Calculated properties

At the r²SCAN+rVV10//rev-vdW-DF2 level, the reaction Co(tmeda)Cl* + Al(CH3)3Cl* → Co(tmeda)(CH3)Cl* + Al(CH3)2Cl* on Al/Co-terminated CoAl(110) (tmeda: tetramethylethylenediamine) (remark: this method puts whole depositions too far uphill; the energy of spin polarization is rev-vdW-DF2's; the slab's lower magnetic state isn't used) shows a reaction energy for separately adsorbed reactants and products of -0.41 eV.
According to RPBE//r²SCAN+rVV10, the etch step (*Si)GeCl3 + Cl(g) → *Si• + GeCl4(g) (Cl• breaking the last Ge-Si back bond, from the Ge side; once the site has reacted with 2 Cl2; Ge in place of the reacting Si atom) on Si(100)-(2×1), with one Cl on each dimer atom (1.18 nm² cell) (remark: r2SCAN+rVV10 missed its lab check on barriers; a lower path may exist; includes the strain of a crowded layer; semilocal DFT tends to lower or remove radicals' barriers) has an E(TS) − E(adsorbed state) of 0.47 eV.
According to r²SCAN+rVV10, a superlattice of alternating rutile TiO$_2$ and GeO$_2$ layers in the (110) orientation (1:1 cation layers per repeat, no external stress) (remark: not checked against measurements) has a ΔE relative to 0.5 TiO$_2$ (rutile) + 0.5 GeO$_2$ (rutile) of 39.3 meV per formula unit.
At the ωB97M-V/SMD//B3LYP-D4 with 12 explicit outer waters level, [WO$_2$(C$_2$H$_4$NO$_2$)(OH)$_2$]⁻ = [WO$_3$(C$_2$H$_4$NO$_2$)(OH)]²⁻ + H⁺ (aqueous) (ligand, in any protonation state: glycinate) (remark: this method missed its lab check; the method's mean absolute error on like measurements is 1.6 log units) shows a dissociation constant (pKa, 25 °C) of 8.7 and a standard Gibbs free energy of reaction at 25 °C of 49.7 kJ mol⁻¹.
According to ωB97M-V/SMD//B3LYP-D4, SiH(SiH$_3$)$_2$-H (solvent: water) (starting structure, before any attack on the bond at the dash) has a Wiberg index of the scissile Si–H bond to the leaving group of 0.96, a charge of the central Si in Knizia's intrinsic atomic orbital scheme of 0.20 e, an IAO-derived partial atomic charge on the H being displaced of -0.11 e, an E$_{HOMO}$ of -9.796 eV and an E$_{LUMO}$ (possibly a diffuse state) of 1.121 eV.
At the rev-vdW-DF2//r²SCAN+rVV10 level, the removal of one surface atom as Ru(g) on clean RuAl(110) surface after uptake of 4.0 Br atoms/nm² (in-plane supercell area: 1.00 nm2) (remark: not checked against measurements; an upper bound; r2SCAN+rVV10's magnetism here may be an artefact) shows a removal energy at the easiest site found, with any ligands taken from the surface of 7.54 eV.
According to RPBE//rev-vdW-DF2, adsorbed SiCl$_3$CH$_3$ on W(110) (remark: the same calculation in rev-vdW-DF2 missed its lab check) has a chemisorption or physisorption energy (negative if bound) of 0.39 eV and a formation energy referenced to gas-phase CH$_4$, SiH$_4$, HCl and H$_2$ of -1.57 eV.
At the PBE0-D3(BJ)//ωB97X-D3(BJ) level, the process BeH$_2$(g) + e⁻ → BeH(g) + H⁺(g) + 2e⁻ (remark: not checked against measurements) shows a thermochemical threshold at 0 K of 17.40 eV.
According to r²SCAN-D4/SMD//B3LYP-D4, the SiF$_3$(CH$_3$) + NH$_2$OH reaction yielding CH$_4$ + SiF$_3$(ONH$_2$) in water (pure water as a continuum only, non-dissociated solutes at 1 mol/L) (remark: checked against only a few measurements) has a G(products) − G(reactants) at 25 °C of -69.3 kJ mol⁻¹.
At the HSE06 on r²SCAN geometries level, an O atom (bonded to 3 In; 3.18 Å from the defect) at an O vacancy (charge +2; the missing O was bonded to 2 In and 1 Ga; nearest metals In at 2.1 Å, In at 2.4 Å, Ga at 2.6 Å, Ga at 3.6 Å and In at 3.7 Å) in amorphous In-Ga mixed oxide with a molar In-to-Ga ratio of 1:1 (remark: such values missed their lab check; a learned potential made the glass; includes a lasting rearrangement of the glass) shows a C_Q (e²qQ/h) of ¹⁷O of 5.08 MHz.
At the HSE06 + transition-state theory with a kT/h prefactor level, a regular Hf-O bond near the interface of amorphous HfO2 on amorphous In3GaZn2O8 (0.8 Å into the amorphous HfO2 from interface 1, total charge 0, reaction: Hf-O + H2 → Hf-H + H-O) (remark: one path at one site in one model; not checked against measurements) shows a base-10 logarithm of the zero-point-corrected forward rate in s⁻¹ at 125 °C of 7.1, a base-10 logarithm of the zero-point-corrected forward rate in s⁻¹ at 400 °C of 9.7, a log10(k$_{rev}$/s⁻¹) with zero-point energy correction at 125 °C of 8.3 and a log10(k$_{rev}$/s⁻¹) with zero-point energy correction at 400 °C of 10.4.
At the DFT (r2SCAN) level, a Ga atom (bonded to 4 O; 3.75 Å from the defect) at an O vacancy (charge +2; the missing O was bonded to 3 In; nearest metals In at 2.2 Å, In at 2.3 Å, In at 2.4 Å, Zn at 2.8 Å and Ga at 3.4 Å) in amorphous InGaZnO4 (cooled at 3 K/ps) (remark: such values missed their lab check; a learned potential made the glass; includes a lasting rearrangement of the glass) shows a ⁷¹Ga NMR quadrupolar coupling parameter C_Q of 23.0 MHz and a η$_Q$ of 0.10.